Calculated properties

| Formula | Case | Method | Remark | Defect formation energy E^f for a mid-gap Fermi level [eV] | Most stable charge state with the Fermi level at midgap [e] |
|---|---|---|---|---|---|
| rhombohedral AlF3 | C_F center, each chemical potential set to the energy per atom of the pure element | r2SCAN with HSE06 band edges | not checked against measurements | 11.20 | 0.00 |